Calculated properties

Pb$_{2}$SnTiO$_{6}$ (#38), +1% isotropic strain within the (001) plane / DFT (PBEsol) / lattice constant a 4.035 Å / lattice constant b 8.045 Å / lattice constant c 8.122 Å / density 8.527 g/cm³ / mean distance to the nearest neighbour 2.052 Å / shortest distance from Ti to its first shell of neighbours 1.797 Å
Mn$_{2}$Te$_{3}$ (#167), -1.6% isotropic strain within the (0001) plane / DFT-LDA / net moment 0.00 μB/atom